Calculations on a (1 1 0)-oriented CuSe surface (F-43m, No. 216) (3.8 Å film) with PBE+D4 yield a surface energy of 0.67 J/m².